Computed values

Y₂Ni₂O₇ (Fd3̄m), substitutional sulfur on the oxygen site (S_O) (next to 2 Ni), 1 in 28 | DFT (r2SCAN) (remark: doubtful) | substitution energy E_sub 3.25 eV
CdIn₄As₄Se (R3m), substitutional sulfur on the arsenic site (S_As) (site 1 of 4), 1 in 16 | DFT (r2SCAN) | unit cell dimension a 4.344 Å | lattice parameter c 52.69 Å | mean dopant–neighbour distance over the 4 closest atoms 2.670 Å | relative variation of the volume per atom 0.412 %